Simulation summary

## CsCeS3 in C2/m
DFT-HSE06 results
computed band gap: 1.30 eV

## triclinic C18H26Lu2N2O20 in #2
DFT-HSE06 results
computed band gap: 4.74 eV

## triclinic Au7Pd4Y in #2
DFT-r2SCAN results
computed band gap: 0.00 eV

## tetragonal Pa2RbCs2O7 in #139
DFT-r2SCAN results
computed band gap: 0.00 eV

## monoclinic Ni2SiP4O14 in #15
DFT-HSE06 results
computed band gap: 5.75 eV

## MgZrZn3 in Cmcm
DFT-r2SCAN results
computed band gap: 0.00 eV

## orthorhombic CoZn2Br6 in #72
DFT-HSE06 results
computed band gap: 4.24 eV

## monoclinic Cu2CeCsCl8 in #12
r2SCAN+U results
computed band gap: 0.16 eV

## triclinic C15H11Cl2NOS in #2
r2SCAN+rVV10 results
computed band gap: 3.57 eV

## BaVSi2O7 in Cmcm
DFT-HSE06 results
computed band gap: 4.48 eV

## orthorhombic TaSr2KO5 in #71
DFT-HSE06 results
computed band gap: 4.92 eV

## C7H7ClN2O3 in C2/c
DFT-HSE06 results
computed band gap: 3.11 eV

## monoclinic Nb3SrO7N in #8
DFT-HSE06 results
computed band gap: 2.74 eV

## rhombohedral Ga2CuY in #166
DFT-r2SCAN results
computed band gap: 0.00 eV

## orthorhombic C5H9O4PS in #33
DFT-HSE06 results
computed band gap: 6.76 eV

## monoclinic Ca2P2S6 in #14
DFT-HSE06 results
computed band gap: 4.22 eV

## C13H16I2N4O in P-1
DFT-HSE06 results
computed band gap: 2.75 eV

## monoclinic MnGeSe4 in #10
DFT-HSE06 results
computed band gap: 0.00 eV

## Sc3SeBr7 in P3m1
DFT-HSE06 results
computed band gap: 3.44 eV

## monoclinic NpH2Cl8 in #12
DFT-HSE06 results
computed band gap: 2.36 eV

## orthorhombic ZnPd3La3 in #63
DFT-r2SCAN results
computed band gap: 0.00 eV

## RbAg2MnBr6 in P1
DFT-HSE06 results
computed band gap: 0.00 eV

## Ag2As2O7 in C2/c
DFT-r2SCAN results
computed band gap: 0.71 eV

## MoO(PO4) in Fdd2
r2SCAN+U results
computed band gap: 1.62 eV

## orthorhombic CoCa7N6 in #60
DFT-HSE06 results
computed band gap: 2.00 eV

## La4Si2O7S3 in I41/amd
DFT-HSE06 results
computed band gap: 3.74 eV

## tetragonal In3NbHf4 in #123
DFT-r2SCAN results
computed band gap: 0.00 eV

## MgCo2Sn2 in Pmmn
DFT-HSE06 results
computed band gap: 0.00 eV

## monoclinic IrRb2Cs2O4 in #12
DFT-HSE06 results
computed band gap: 2.35 eV

## tetragonal Ir4La9RbO24 in #87
DFT-HSE06 results
computed band gap: 1.34 eV

## cubic Ni6Sc2B in #225
DFT-r2SCAN results
computed band gap: 0.00 eV

## Ti4Ta2Al3C3 in C2/c
DFT-r2SCAN results
computed band gap: 0.00 eV